First-principles data

[r²SCAN+rVV10] (Sr_Hf, V_O) defect pair at the 180° domain wall parallel to (100) in the polar orthorhombic Pca2₁ phase of Hf0.5Zr0.5O2, tetragonal mode reversed, polar layers unshifted, cations ordered in alternating (001) planes, net defect charge 0, positions (0, 0, 0) and (0.25, -0.25, 0.25) in the non-polar parent unit cell, O site with CN = 3, 51 Å² of wall per defect pair: distance from Sr to its nearest bonded neighbour at the lowest-energy domain-wall site = 2.25 Å, QB(Sr), lowest-energy site at the wall = 1.58 e, shortest bond length of Sr in the energetically favoured domain = 2.23 Å, Bader partial charge of the strontium atom in its preferred domain = 1.57 e